Formula & Symmetry & System & Method & Result \\
\hline
TlFr4SbCl12 & P4/mmm & 121Sb Mössbauer spectrum & r2SCAN+rVV10 & δ(Sb) relative to InSb 4.55 mm/s; signed quadrupole coupling constant (QCC) of Sb 0.37 mm/s; antimony electric field gradient (V_zz) -0.83 ×10²¹ V/m²; Sb-site field-gradient asymmetry parameter 0.00 \\
GaNb4SiC2 & P-6m2 & - & r²SCAN & interband ε_2 at 3 eV 18; interband ε_2 at 5 eV 12 \\
Y6Ge2SbTe3 & C2/m & - & r2SCAN+rVV10 & C_abs/V of a small sphere in water (400–700 nm) 13 μm²/μm³; C_abs/V of a small sphere in water (700–1350 nm) 3.7 μm²/μm³ \\
Bi3La6Sb2Te & C2/m & - & r2SCAN+rVV10 & density of states at the Fermi energy 0.24 per eV per atom \\